compound & system & method & remark & solute energy relative to that at its most favourable site in bulk Cu (negative values indicate a segregation tendency) [eV] \\
\hline
interstitial S atom at the asymmetric Σ75 interface joining (3 -4 0) and (2 -11 10) faces of fcc Cu grains, 52.2° misorientation & site no. 3 of 62 in order of increasing energy from a machine-learning potential, 1.04 solutes per nm² & r²SCAN & not checked against measurements & -1.06 \\